Computed values

BaPdGa6 [P4/mmm, #123] by PET-OMAD-S (machine-learned potential) => elastic constant C44 28.44 GPa, Poisson's ratio (Hill average) 0.298, longitudinal speed of sound in a polycrystal 3.864 km/s, transverse speed of sound in a polycrystal 2.072 km/s, elastic Debye temperature 254.7 K
Ba3Be3As2PH3 [R3, #146], +1.6% isotropic strain within the (10-10) plane by PBEsol => calculated band gap 1.33 eV
Hf5TeS3 [Cm, #8] by SCAN => density of states within about 0.2 eV of the Fermi level 0.473 states/eV per atom
TaPt6Sn [P4/mmm, #123] by MACE-MPA-0 (machine-learned potential) => bulk modulus 213 GPa
CrMn2Co [Fm-3m, #225] by r²SCAN => density of states within about 0.2 eV of the Fermi level 1.091 states/eV per atom, mean Fermi velocity 1.903 10⁵ m/s, spin polarisation near the Fermi level 67.05 %, largest spin moment on one atom 3.408 μB
As2Te5 [C2/m, #12] by HSE06+D3(BJ) => density of states within about 0.2 eV of the Fermi level 0.051 states/eV per atom
PtNiGe2 [Pm], +2.4% biaxial strain in the (100) plane by PET-OMat-S (machine-learned potential) => energy relative to the unstrained cell 9.449 meV/atom, mean in-plane stress, positive in tension 3.920 GPa
NaScSn2O6 [R3, #146] by HSE06 => calculated band gap 4.04 eV
C6H6O7 [P2_12_12_1, #19] by evGW@r2SCAN => calculated band gap 9.08 eV
YMnPdGe2 [I-4m2, #119] by LDA (remark: doubtful: it includes the strain energy of another functional's geometry) => formation energy -0.60 eV/atom
Rb2VI5Br [I4mm, #107] by LDA (remark: doubtful: it includes the strain energy of another functional's geometry) => formation energy -1.41 eV/atom
C12H4I4O2S4 [P-1, #2] by PET-MAD-S 1.6+D3(BJ) (machine-learned potential) => lowest optical phonon at the zone centre (negative if imaginary) 33.53 cm⁻¹
Ta3SnGe5 [C2] by PBEsol => calculated band gap 0.00 eV
C2N2S2 [P2_12_12_1, #19], same cell size and shape as C2N2Se2 by optB88-vdW => calculated smallest direct gap 2.762 eV
Ti2Cu2GeSiSb2 [P-4m2] by HSE06 => bulk modulus 107 GPa
Nb3MoAl4 [Amm2, #38] by PBEsol => calculated band gap 0.00 eV
Na2LiAg3C6 [R32] by LAK => onset of strong absorption (10 per μm) 3.174 eV, reflectance at 589 nm 12.72 %, refractive index at 589 nm 2.108, extinction coefficient at 589 nm 0.000, refractive index at 193 nm 1.575, extinction coefficient at 193 nm 0.864
As5P, two-dimensional crystal, biaxial in-plane strain ε = +1.5% by HSE06 (remark: doubtful: the k-points may have missed a band edge, or a crossing of bands) => calculated band gap 1.00 eV
Ti3Mo2Al [P4/mmm, #123], pressurized to 12 GPa by r²SCAN => lattice constant a 3.162 Å, lattice constant c 8.963 Å, density 6.718 g/cm³, mean distance to the nearest neighbour 2.653 Å, shortest distance from Al to its first shell of neighbours 2.732 Å, longest distance from Al to its first shell of neighbours 3.162 Å
BeHg3S4 [P-43m, #215] by PBEsol (remark: without LO-TO splitting) => highest zone-center phonon 480 cm-1
MgZn4SSe4 [R3m, #160], +1.5% isotropic strain within the (10-10) plane by WC => calculated smallest direct gap 1.378 eV
RuIr3Ni4Ge4 [P3m1, #156] by PET-OMat-S (machine-learned potential) => formation energy -0.13 eV/atom
SrBi2TiO6 [R3] by MACE-MPA-0 (machine-learned potential) => lowest optical phonon at the zone centre (negative if imaginary) 82.54 cm⁻¹
Ta3W3Ti2 [Immm] by EAM (force field) => volume 17.1 Å³/atom
Fe3Ni7 [C2/m, #12] by PBEsol => calculated band gap 0.00 eV
In2Ga4SeS5 [Cm, #8], sheared by +1.8% between the [010] and [100] axes by PBEsol+D3(BJ) => calculated band gap 0.97 eV
CoMn3 [P4/nmm, #129] by HISS => calculated band gap 0.00 eV
BiNS2F6 [Cmmm, #65], sheared by +0.75% between the [100] and [010] axes by SevenNet-0+D3(BJ) (machine-learned potential) (remark: doubtful: it relaxed to a cell whose proportions differ from the given one's by over 8%) => energy relative to the unstrained cell -0.300 meV/atom, shear stress -0.896 GPa
C14H4S12 [P-1, #2] by HSE06+D3(BJ) => calculated smallest direct gap 2.031 eV
GeCPb6 [Cmm2, #35] by AM05 (remark: doubtful: it includes the strain energy of another functional's geometry) => formation energy 0.49 eV/atom
Co5Ge3 [Cmmm], +1.2% biaxial strain in the (010) plane by PBEsol => longest distance from Co to its first shell of neighbours 2.786 Å, strain normal to the (010) plane -1.162 %
TaVSi [P4/nmm, #129] by PBEsol+DMFT => largest lasting moment of a d shell in the paramagnet 0.119 μB, largest instantaneous moment of a d shell 1.795 μB, mass enhancement of the quasiparticles 1.124